Computed values

Crystal	System	Theory	Remark	Result
In-Ga-Zn oxide (amorphous, 4:1:1 metal atomic ratio)	O atom (of a hydroxyl; neighbours In at 2.12 Å (which has 6 O), In at 2.20 Å (6 O), In at 2.38 Å (6 O); H at 0.984 Å; 0.98 Å from the defect) at interstitial H (charge +1; as a hydroxyl; nearest metals In at 2.7 Å, In at 2.7 Å, In at 2.8 Å, In at 3.0 Å and In at 3.1 Å), 1 eV broadening, energy scale calibrated to ZnO's measured peak	LAK with a full core hole on r2SCAN geometries	such values missed their lab check; a learned potential made the glass; the structure isn't a minimum in HSE06; includes a lasting rearrangement of the glass	X-ray absorption onset E_onset at the O K edge (0.25 Mb criterion) 533.34 eV; E_centroid (O K-edge XAS, 528–548 eV) 539.54 eV; energy of the 1st of 2 peaks in the oxygen K-edge X-ray absorption spectrum 537.2 eV; energy of the 2nd of 2 maxima in the oxygen K-edge X-ray absorption spectrum 545.2 eV
InGaZnO4 in a low-density amorphous state at 5.24 g/cm³	O atom (neighbours Ga at 1.81 Å (which has 4 O), Ga at 1.87 Å (4 O), In at 2.23 Å (6 O)), defect-free, quenched sample 3, 1 eV broadening, energy scale calibrated to ZnO's measured peak	r2SCAN with half a core hole	such values missed their lab check; a learned potential made the glass	X-ray absorption onset E_onset at the O K edge (0.25 Mb criterion) 532.43 eV; E_centroid (O K-edge XAS, 528–548 eV) 538.95 eV; energy of the 1st of 2 peaks in the oxygen K-edge X-ray absorption spectrum 537.2 eV; energy of the 2nd of 2 maxima in the oxygen K-edge X-ray absorption spectrum 545.9 eV
In-Ga-Zn oxide (amorphous, 1:3:2 metal atomic ratio)	O atom (neighbours Ga at 1.85 Å (which has 4 O), Ga at 1.89 Å (4 O), Zn at 1.98 Å (4 O)), defect-free, quenched sample 1, 1 eV broadening, energy scale calibrated to ZnO's measured peak	r2SCAN with half a core hole	such values missed their lab check; a learned potential made the glass	X-ray absorption onset E_onset at the O K edge (0.25 Mb criterion) 532.96 eV; E_centroid (O K-edge XAS, 528–548 eV) 538.90 eV; energy of the 1st of 2 peaks in the oxygen K-edge X-ray absorption spectrum 535.8 eV; energy of the 2nd of 2 maxima in the oxygen K-edge X-ray absorption spectrum 539.8 eV
amorphous In-Zn mixed oxide with a molar In-to-Zn ratio of 1:3	O atom (neighbours Zn at 1.90 Å (which has 4 O), Zn at 1.98 Å (4 O), In at 2.13 Å (5 O), In at 2.57 Å (6 O)), defect-free, quenched sample 3, 1 eV broadening, energy scale calibrated to ZnO's measured peak	LAK with a full core hole on r2SCAN geometries	such values missed their lab check; a learned potential made the glass	X-ray absorption onset E_onset at the O K edge (0.25 Mb criterion) 531.71 eV; E_centroid (O K-edge XAS, 528–548 eV) 538.20 eV; energy of the 1st of 2 peaks in the oxygen K-edge X-ray absorption spectrum 534.0 eV; energy of the 2nd of 2 maxima in the oxygen K-edge X-ray absorption spectrum 543.3 eV
amorphous In-Ga-Zn oxide (In:Ga:Zn = 1:2:1)	O atom (neighbours Ga at 1.83 Å (which has 4 O), Ga at 1.90 Å (4 O), Zn at 2.08 Å (4 O); 2.48 Å from the defect) at an O vacancy (charge +2; the missing O was bonded to 1 In, 2 Ga and 1 Zn; nearest metals Ga at 2.4 Å, Zn at 2.5 Å, In at 2.5 Å, Ga at 2.8 Å and Ga at 3.6 Å), 1 eV broadening, energy scale calibrated to ZnO's measured peak	r2SCAN with a full core hole	such values missed their lab check; a learned potential made the glass	X-ray absorption onset E_onset at the O K edge (0.25 Mb criterion) 532.55 eV; E_centroid (O K-edge XAS, 528–548 eV) 538.31 eV; energy of the 1st of 2 peaks in the oxygen K-edge X-ray absorption spectrum 534.2 eV; energy of the 2nd of 2 maxima in the oxygen K-edge X-ray absorption spectrum 545.0 eV
In-Ga-Zn oxide (amorphous, 1:3:6 metal atomic ratio)	O atom (of a hydroxyl; neighbours Zn at 1.94 Å (which has 3 O), Zn at 2.01 Å (4 O), Zn at 2.15 Å (4 O); H at 0.994 Å; 0.99 Å from the defect) at interstitial H (charge +1; as a hydroxyl; nearest metals Zn at 2.4 Å, Zn at 2.5 Å, Zn at 2.5 Å, Zn at 2.6 Å and Ga at 2.8 Å), 1 eV broadening, energy scale calibrated to ZnO's measured peak	r2SCAN with half a core hole	such values missed their lab check; a learned potential made the glass	X-ray absorption onset E_onset at the O K edge (0.25 Mb criterion) 533.79 eV; E_centroid (O K-edge XAS, 528–548 eV) 540.21 eV; energy of the 1st of 2 peaks in the oxygen K-edge X-ray absorption spectrum 535.6 eV; energy of the 2nd of 2 maxima in the oxygen K-edge X-ray absorption spectrum 540.1 eV
amorphous In-Zn oxide (In:Zn = 1:1)	O atom (of a hydroxyl; neighbours In at 2.19 Å (which has 5 O), In at 2.48 Å (6 O), In at 2.56 Å (6 O); H at 0.969 Å; 0.97 Å from the defect) at interstitial H (charge +1; as a hydroxyl; nearest metals Zn at 2.3 Å, Zn at 2.5 Å, In at 2.6 Å, Zn at 2.9 Å and In at 2.9 Å), 1 eV broadening, energy scale calibrated to ZnO's measured peak	r2SCAN with half a core hole	such values missed their lab check; a learned potential made the glass	X-ray absorption onset E_onset at the O K edge (0.25 Mb criterion) 532.76 eV; E_centroid (O K-edge XAS, 528–548 eV) 539.21 eV; energy of the 1st of 3 peaks in the oxygen K-edge X-ray absorption spectrum 535.0 eV; energy of the 2nd of 3 maxima in the oxygen K-edge X-ray absorption spectrum 538.4 eV; O K-edge XAS peak energy E_peak (3rd of 3) 543.4 eV
In-Ga-Zn oxide (amorphous, 10:1:1 metal atomic ratio)	O atom (neighbours Ga at 1.89 Å (which has 5 O), In at 2.16 Å (6 O), In at 2.26 Å (6 O), In at 2.33 Å (6 O)), defect-free, quenched sample 3, 1 eV broadening, energy scale calibrated to ZnO's measured peak	r2SCAN with a full core hole	such values missed their lab check; a learned potential made the glass	X-ray absorption onset E_onset at the O K edge (0.25 Mb criterion) 531.82 eV; E_centroid (O K-edge XAS, 528–548 eV) 538.63 eV; energy of the 1st of 4 peaks in the oxygen K-edge X-ray absorption spectrum 534.7 eV; energy of the 2nd of 4 maxima in the oxygen K-edge X-ray absorption spectrum 537.9 eV; O K-edge XAS peak energy E_peak (3rd of 4) 540.9 eV; O K-edge NEXAFS peak position (4th of 4) 546.6 eV
In-Ga-Zn oxide (amorphous, 3:1:1 metal atomic ratio)	O atom (neighbours Ga at 1.84 Å (which has 5 O), In at 2.08 Å (6 O), In at 2.14 Å (6 O)), defect-free, quenched sample 1, 1 eV broadening, energy scale calibrated to ZnO's measured peak	LAK with a full core hole on r2SCAN geometries	such values missed their lab check; a learned potential made the glass	X-ray absorption onset E_onset at the O K edge (0.25 Mb criterion) 531.98 eV; E_centroid (O K-edge XAS, 528–548 eV) 538.41 eV; energy of the 1st of 2 peaks in the oxygen K-edge X-ray absorption spectrum 534.6 eV; energy of the 2nd of 2 maxima in the oxygen K-edge X-ray absorption spectrum 537.5 eV
amorphous In-Ga-Zn oxide (In:Ga:Zn = 5:1:3)	O atom (of a hydroxyl; neighbours In at 2.21 Å (which has 6 O), In at 2.33 Å (6 O), In at 2.44 Å (5 O); H at 1.005 Å; 1.01 Å from the defect) at interstitial H (charge +1; as a hydroxyl; nearest metals In at 2.5 Å, In at 2.6 Å, In at 2.7 Å, In at 2.7 Å and In at 3.0 Å), 1 eV broadening, energy scale calibrated to ZnO's measured peak	r2SCAN with a full core hole	such values missed their lab check; a learned potential made the glass	X-ray absorption onset E_onset at the O K edge (0.25 Mb criterion) 532.72 eV; E_centroid (O K-edge XAS, 528–548 eV) 538.89 eV; energy of the 1st of 2 peaks in the oxygen K-edge X-ray absorption spectrum 534.2 eV; energy of the 2nd of 2 maxima in the oxygen K-edge X-ray absorption spectrum 539.0 eV
In-Ga-Zn oxide (amorphous, 1:1:4 metal atomic ratio)	O atom (neighbours Ga at 1.90 Å (which has 5 O), In at 2.10 Å (6 O), Zn at 2.11 Å (4 O), Zn at 2.20 Å (4 O); 2.79 Å from the defect) at an O vacancy (charge 0; the missing O was bonded to 1 Ga and 3 Zn; nearest metals Zn at 1.5 Å, Ga at 1.6 Å, Zn at 2.2 Å, Zn at 2.6 Å and Zn at 2.8 Å), 1 eV broadening, energy scale calibrated to ZnO's measured peak	LAK with a full core hole on r2SCAN geometries	such values missed their lab check; a learned potential made the glass; includes a lasting rearrangement of the glass	X-ray absorption onset E_onset at the O K edge (0.25 Mb criterion) 531.97 eV; E_centroid (O K-edge XAS, 528–548 eV) 538.72 eV; energy of the 1st of 4 peaks in the oxygen K-edge X-ray absorption spectrum 533.4 eV; energy of the 2nd of 4 maxima in the oxygen K-edge X-ray absorption spectrum 536.5 eV; O K-edge XAS peak energy E_peak (3rd of 4) 540.5 eV; O K-edge NEXAFS peak position (4th of 4) 545.7 eV
amorphous In-Ga mixed oxide with a molar In-to-Ga ratio of 3:1	O atom (neighbours In at 2.04 Å (which has 4 O), In at 2.06 Å (5 O), In at 2.09 Å (5 O); 2.54 Å from the defect) at an O vacancy (charge 0; the missing O was bonded to 2 In and 1 Ga; nearest metals Ga at 1.6 Å, In at 2.2 Å, In at 2.6 Å, Ga at 3.0 Å and In at 3.6 Å), 1 eV broadening, energy scale calibrated to ZnO's measured peak	r2SCAN with a full core hole	such values missed their lab check; a learned potential made the glass	X-ray absorption onset E_onset at the O K edge (0.25 Mb criterion) 531.19 eV; E_centroid (O K-edge XAS, 528–548 eV) 538.26 eV; energy of the 1st of 2 peaks in the oxygen K-edge X-ray absorption spectrum 533.2 eV; energy of the 2nd of 2 maxima in the oxygen K-edge X-ray absorption spectrum 541.8 eV
amorphous In-Ga mixed oxide with a molar In-to-Ga ratio of 1:1	O atom (neighbours In at 2.14 Å (which has 5 O), In at 2.19 Å (6 O), In at 2.23 Å (6 O), In at 2.26 Å (6 O); 2.36 Å from the defect) at an O vacancy (charge +2; the missing O was bonded to 2 In and 1 Ga; nearest metals In at 2.1 Å, Ga at 2.5 Å, In at 2.6 Å, In at 3.2 Å and In at 3.3 Å), 1 eV broadening, energy scale calibrated to ZnO's measured peak	LAK with a full core hole on r2SCAN geometries	such values missed their lab check; a learned potential made the glass; includes a lasting rearrangement of the glass	X-ray absorption onset E_onset at the O K edge (0.25 Mb criterion) 531.40 eV; E_centroid (O K-edge XAS, 528–548 eV) 538.17 eV; energy of the 1st of 4 peaks in the oxygen K-edge X-ray absorption spectrum 533.6 eV; energy of the 2nd of 4 maxima in the oxygen K-edge X-ray absorption spectrum 537.7 eV; O K-edge XAS peak energy E_peak (3rd of 4) 539.6 eV; O K-edge NEXAFS peak position (4th of 4) 541.8 eV
amorphous Ga2O3	O atom (neighbours Ga at 1.83 Å (which has 4 O), Ga at 1.87 Å (4 O), Ga at 1.92 Å (5 O)), defect-free, quenched sample 2, 1 eV broadening, energy scale calibrated to ZnO's measured peak	r2SCAN with half a core hole	such values missed their lab check; a learned potential made the glass	X-ray absorption onset E_onset at the O K edge (0.25 Mb criterion) 533.06 eV; E_centroid (O K-edge XAS, 528–548 eV) 539.77 eV; energy of the 1st of 3 peaks in the oxygen K-edge X-ray absorption spectrum 535.3 eV; energy of the 2nd of 3 maxima in the oxygen K-edge X-ray absorption spectrum 537.4 eV; O K-edge XAS peak energy E_peak (3rd of 3) 541.3 eV
amorphous In2O3	O atom (neighbours In at 2.10 Å (which has 6 O), In at 2.11 Å (6 O), In at 2.13 Å (6 O)), defect-free, quenched sample 1, 1 eV broadening, energy scale calibrated to ZnO's measured peak	r2SCAN with half a core hole	such values missed their lab check; a learned potential made the glass	X-ray absorption onset E_onset at the O K edge (0.25 Mb criterion) 531.16 eV; E_centroid (O K-edge XAS, 528–548 eV) 538.39 eV; energy of the 1st of 4 peaks in the oxygen K-edge X-ray absorption spectrum 532.9 eV; energy of the 2nd of 4 maxima in the oxygen K-edge X-ray absorption spectrum 534.1 eV; O K-edge XAS peak energy E_peak (3rd of 4) 536.7 eV; O K-edge NEXAFS peak position (4th of 4) 540.4 eV
In-Ga-Zn oxide (amorphous, 2:1:1 metal atomic ratio)	O atom (neighbours Ga at 1.82 Å (which has 4 O), In at 2.23 Å (6 O), In at 2.24 Å (5 O), Zn at 2.44 Å (5 O)), defect-free, quenched sample 2, 1 eV broadening, energy scale calibrated to ZnO's measured peak	r2SCAN with a full core hole	such values missed their lab check; a learned potential made the glass	X-ray absorption onset E_onset at the O K edge (0.25 Mb criterion) 531.67 eV; E_centroid (O K-edge XAS, 528–548 eV) 538.11 eV; energy of the 1st of 2 peaks in the oxygen K-edge X-ray absorption spectrum 533.6 eV; energy of the 2nd of 2 maxima in the oxygen K-edge X-ray absorption spectrum 539.5 eV
In-Ga-Zn oxide (amorphous, 2:2:1 metal atomic ratio)	O atom (neighbours Zn at 1.95 Å (which has 4 O), In at 2.11 Å (5 O), In at 2.16 Å (6 O), In at 2.24 Å (6 O)), defect-free, quenched sample 3, 1 eV broadening, energy scale calibrated to ZnO's measured peak	LAK with a full core hole on r2SCAN geometries	such values missed their lab check; a learned potential made the glass	X-ray absorption onset E_onset at the O K edge (0.25 Mb criterion) 531.82 eV; E_centroid (O K-edge XAS, 528–548 eV) 538.59 eV; energy of the 1st of 5 peaks in the oxygen K-edge X-ray absorption spectrum 533.5 eV; energy of the 2nd of 5 maxima in the oxygen K-edge X-ray absorption spectrum 535.2 eV; O K-edge XAS peak energy E_peak (3rd of 5) 538.7 eV; O K-edge NEXAFS peak position (4th of 5) 543.9 eV
amorphous In-Ga-Zn oxide (In:Ga:Zn = 3:1:2)	O atom (of a hydroxyl; neighbours Ga at 1.91 Å (which has 4 O), Zn at 1.92 Å (4 O); H at 0.988 Å; 0.99 Å from the defect) at interstitial H (charge +1; as a hydroxyl; nearest metals Zn at 2.2 Å, Ga at 2.5 Å, Ga at 2.8 Å, Zn at 2.8 Å and In at 3.0 Å), 1 eV broadening, energy scale calibrated to ZnO's measured peak	LAK with a full core hole on r2SCAN geometries	such values missed their lab check; a learned potential made the glass	X-ray absorption onset E_onset at the O K edge (0.25 Mb criterion) 533.62 eV; E_centroid (O K-edge XAS, 528–548 eV) 539.46 eV; position of the only O K-edge absorption peak 538.2 eV